{"formula": "Cl12 Pb2 Si1 Sn1", "sg": "C2", "xc": "PET-OMAD-S+D3(BJ) (machine-learned potential)", "heat of formation [eV/atom]": -1.14}
{"formula": "rock-salt PbSe", "sg": "Fm-3m", "case": "(001) surface, 12.4 Å film", "xc": "LDA", "surface formation energy [J/m^2]": 0.31}
{"formula": "BaSrHf2O6", "sg": "Cmmm", "xc": "PBE", "m_e* [m0]": 0.49}
{"formula": "C2 Mo1 Si1", "sg": "P3m1", "xc": "PBEsol", "density of electronic states g(E) within roughly 0.4 eV on either side of the Fermi level [states/eV per atom]": 0.396}
{"formula": "Al3 As2 Sb1", "sg": "Imm2", "case": "(100)-oriented surface, 8.3 Å film", "xc": "LDA", "E_vac − E_VBM [eV]": 5.38}
{"formula": "wurtzite AlP", "xc": "WC", "remark": "doubtful: it includes the strain energy of another functional's geometry", "heat of formation [eV/atom]": -0.60, "measured": "AlP (F-43m): formation enthalpy = -166.5 kJ/mol (single crystal, 298 K)"}
{"formula": "LaAgCu", "sg": "P-6m2", "case": "(11-20) surface, 6.9 Å film", "xc": "PBE", "density of electronic states g(E) within roughly 0.2 eV on either side of the Fermi level [states/eV per atom]": 1.008}
{"formula": "PtSn", "case": "(10-10) film, about 7 Å thick, with Ge for the outermost Sn", "xc": "r2SCAN", "density of electronic states g(E) within roughly 0.2 eV on either side of the Fermi level [states/eV per atom]": 0.429}